DFT results

YPaSe$_4$ (C2/m, no. 12); r²SCAN+rVV10; nearest-neighbour Pa–Se distance 2.73 Å; nearest-neighbour Y–Se distance 2.85 Å
Yb$_2$AlGe$_3$ (Pnma, no. 62); r²SCAN; heat of formation -0.65 eV atom⁻¹
Pt$_2$PdIn (I$\bar{4}$m2, no. 119); r²SCAN; V/N 16.2 Å³ per atom
USn4Se7 (Cm); r²SCAN+rVV10; DOS(E$_F$) (with SOC) 0.34 per eV per atom
Mg$_8$Ag$_2$In (C2/m, no. 12); r²SCAN; 4d-projected electron count per Ag site in the occupied bands 9.9; centre of gravity of the occupied Ag 4d states with respect to the Fermi energy -5.61 eV; 5s-projected electron count per In site in the occupied bands 1.7; centre of gravity of the occupied In 5s states with respect to the Fermi energy -5.69 eV; 5p-projected electron count per In site in the occupied bands 3.8; centre of gravity of the occupied In 5p states with respect to the Fermi energy -2.39 eV
MgSn(BO$_3$)$_2$ (R$\bar{3}$, no. 148); GW (G0W0@r²SCAN); calculated minimum direct energy gap 7.11 eV; quasiparticle residue at the top of the valence band 0.80; quasiparticle residue at the bottom of the conduction band 0.85; calculated E$_{gap}$ with SO coupling 7.04 eV; calculated minimum direct band gap with spin-orbit coupling 7.10 eV
Y$_8$In (I4/mmm, no. 139); r²SCAN; nearest-neighbour Y–In distance 3.37 Å; nearest-neighbour spacing d(Y–Y) 3.41 Å
Rb$_2$ZrSe$_3$ (Cmcm, no. 63); r²SCAN+rVV10; Zr quadrupolar coupling constant C$_Q$ (absolute value) 13.9 MHz; highest nuclear quadrupole resonance frequency of zirconium 3.74 MHz
α-rubidium telluride (Pnma, no. 62); r²SCAN+rVV10; nearest-neighbour Rb–Te distance 3.54 Å
La$_2$CoGe$_3$ (Fmmm, no. 69); r²SCAN; V$_{zz}$(Co) -6.46 ×10²¹ V/m²; η of the EFG at Co 0.35; Co quadrupolar coupling constant C$_Q$ (absolute value) 65.6 MHz; highest nuclear quadrupole resonance frequency of cobalt 13.9 MHz
EuGd$_2$O$_4$ (Fd$\bar{3}$m, no. 227); r²SCAN; n-type DOS effective mass 1.1 m_e; conduction-band effective DOS at 300 K 3.1e+19 cm^-3; energy of the next same-spin conduction band above the lowest conduction band 0.00 eV; m$_h$ 42 m_e; DOS effective mass m*$_{DOS}$ (holes) 42 m_e; hole effective density of states (Nv) at 300 K 6.7e+21 cm^-3
CuPt$_3$O$_8$ (R$\bar{3}$m, no. 166); r²SCAN+U+rVV10; 3d-projected electron count per Cu site in the occupied bands 9.1; centre of gravity of the occupied Cu 3d states with respect to the Fermi energy -4.26 eV; 5d-projected electron count per Pt site in the occupied bands 7.5; centre of gravity of the occupied Pt 5d states with respect to the Fermi energy -3.96 eV; 2p-projected electron count per O site in the occupied bands 4.8; centre of gravity of the occupied O 2p states with respect to the Fermi energy -3.79 eV
Co3Zn2Ga2 (R-3m); r²SCAN; D(E$_F$) 0.55 per eV per atom
MgCuAs$_2$ (Fmmm, no. 69); r²SCAN; mean atoms-in-molecules (AIM) basin volume for Mg 6.3 Å3; mean atoms-in-molecules (AIM) basin volume for Cu 13.5 Å3; mean atoms-in-molecules (AIM) basin volume for As 26.2 Å3
BaCa3Te4 (P63/mmc); r²SCAN+rVV10; 5p-projected electron count per Ba site in the occupied bands 6.0; normalized first moment of the occupied Ba 5p projected density of states about the VBM -13.08 eV; 5s-projected electron count per Te site in the occupied bands 1.8; normalized first moment of the occupied Te 5s projected density of states about the VBM -10.00 eV; 5p-projected electron count per Te site in the occupied bands 5.4; normalized first moment of the occupied Te 5p projected density of states about the VBM -1.60 eV
Y$_4$Si$_2$C (C2/m, no. 12); r²SCAN; saturation magnetization 0.16 T; Fermi-level spin polarization 52 %
MgZrCoPt (F$\bar{4}$3m, no. 216); r²SCAN; nearest-neighbour Mg–Co distance 2.77 Å; nearest-neighbour Mg–Pt distance 2.77 Å; nearest-neighbour Zr–Co distance 2.77 Å
CuSO4 (P-1); r²SCAN shifted to the HSE06 gap; real part of the refractive index at 589 nm with the electric field 28° off the a axis 1.69; index of refraction at 589 nm along a principal axis tilted 50° from b 1.70; index of refraction at 589 nm for light polarized 36° from the c-axis 1.87
La$_4$SiSeS$_2$ (P2/m, no. 10); r²SCAN+rVV10; 5d-projected electron count per La site in the occupied bands 2.0; 4f-projected electron count per La site in the occupied bands 0.2; centre of gravity of the occupied La 4f states with respect to the Fermi energy -2.24 eV; 3p-projected electron count per Si site in the occupied bands 3.0; centre of gravity of the occupied Si 3p states with respect to the Fermi energy -1.42 eV; 4p-projected electron count per Se site in the occupied bands 4.5
Ba$_2$Au$_2$Bi$_3$ (C2/m, no. 12); r²SCAN+rVV10; C$_{46}$ -5.1 GPa
CaAl$_3$Ge (I4mm, no. 107); r²SCAN; average imaginary part of the interband relative permittivity (800–2500 nm) 25
Ca$_2$AgAu$_4$Si$_3$ (P$\bar{4}$m2, no. 115); r²SCAN; Ca 3d contribution to N(E$_F$) in states per eV per Ca atom 0.29; Ag 4d contribution to N(E$_F$) in states per eV per Ag atom 0.062; Au 5d contribution to N(E$_F$) in states per eV per Au atom 0.12; Si 3p contribution to N(E$_F$) in states per eV per Si atom 0.51
La$_3$Pd (Cmcm, no. 63); r²SCAN; heat of formation -0.42 eV atom⁻¹
KAuTe3 (C2/c); r²SCAN+rVV10; heat of formation -0.44 eV atom⁻¹
ZnGeO$_3$ (zinc metagermanate) (Amm2, no. 38); r²SCAN; 3d-projected electron count per Zn site in the occupied bands 9.9; normalized first moment of the occupied Zn 3d projected density of states about the VBM -4.47 eV; 4s-projected electron count per Ge site in the occupied bands 0.5; normalized first moment of the occupied Ge 4s projected density of states about the VBM -8.28 eV; 4p-projected electron count per Ge site in the occupied bands 1.0; normalized first moment of the occupied Ge 4p projected density of states about the VBM -4.99 eV
ScNi2Cu4 (I4/mmm); r²SCAN; 3d-projected electron count per Sc site in the occupied bands 2.0; centre of gravity of the occupied Sc 3d states with respect to the Fermi energy -2.71 eV; 3d-projected electron count per Ni site in the occupied bands 8.9; centre of gravity of the occupied Ni 3d states with respect to the Fermi energy -1.71 eV; 3d-projected electron count per Cu site in the occupied bands 9.7; centre of gravity of the occupied Cu 3d states with respect to the Fermi energy -3.35 eV
NiV$_2$F$_{12}$ (P$\bar{1}$, no. 2); r²SCAN+U+rVV10; 3d-projected electron count per Ni site in the occupied bands 8.1; normalized first moment of the occupied Ni 3d projected density of states about the VBM -1.45 eV; 3d-projected electron count per V site in the occupied bands 2.6; normalized first moment of the occupied V 3d projected density of states about the VBM -4.53 eV; 2p-projected electron count per F site in the occupied bands 5.5; normalized first moment of the occupied F 2p projected density of states about the VBM -2.93 eV
Ti$_6$Nb$_3$Pd (P2$_1$/m, no. 11); r²SCAN; V/N 17.1 Å³ per atom
KFe$_2$O$_4$(O$_2$) (P$\bar{1}$, no. 2); r²SCAN+U; calculated E$_g$ 0.88 eV
ZnMn$_{11}$O$_{16}$ (C222, no. 21); r²SCAN+U; C$_{44}$ 58.3 GPa; C$_{55}$ 96.4 GPa; C$_{66}$ 55.0 GPa
K4AuICl2 (P2/m); r²SCAN+rVV10; calculated minimum direct band gap with spin-orbit coupling 3.28 eV
Pd$_2$Pt$_2$Zn (Immm, no. 71); r²SCAN; 4d-projected electron count per Pd site in the occupied bands 9.3; centre of gravity of the occupied Pd 4d states with respect to the Fermi energy -2.64 eV; 5d-projected electron count per Pt site in the occupied bands 9.1; centre of gravity of the occupied Pt 5d states with respect to the Fermi energy -3.05 eV; 3d-projected electron count per Zn site in the occupied bands 10; centre of gravity of the occupied Zn 3d states with respect to the Fermi energy -7.19 eV